Task: estimate the r2SCAN result for PtCaBaSi₃ [Fmmm, orthorhombic].
Answer: shortest Si–Si bond length 2.33 Å, NN Pt–Si separation 2.39 Å, NN Ca–Pt separation 3.28 Å and NN Ba–Si separation 3.37 Å

Task: estimate the r2SCAN result for AcH(CN2) [Cmcm].
Answer: occupation n_6d per Ac atom 1.3, occupied Ac 6d band centre relative to the VBM -2.73 eV, occupation n_5f per Ac atom 0.4, occupied Ac 5f band centre relative to the VBM -2.49 eV, occupation n_2p per C atom 1.9 and occupied C 2p band centre relative to the VBM -4.97 eV

Q: What does r2SCAN+rVV10 give for SiN₂H₆F₄ [P2₁/c, monoclinic]?
A: The bulk elastic modulus is 18 GPa.

Q: What does r2SCAN give for Ag₂CuZr [Pmm2, orthorhombic]?
A: The worst-axis ρ0λ is 33.1 ×10⁻¹⁶ Ω m².